DFT results

Compound  Symmetry  Theory  Calculated E_g [eV]
UAuSb2  P4/nmm  r²SCAN+SOC  0.00